Simulation summary

| Crystal | Case | Theory | Remark | Shortest interatomic distance from Ru [Å] |
|---|---|---|---|---|
| single interstitial Ru atom in a-La2Hf2O7 | charge state +4, ground-state site in each structural model, averaged over models | r²SCAN | this method missed its lab check; a learned potential made the glass | 1.83 |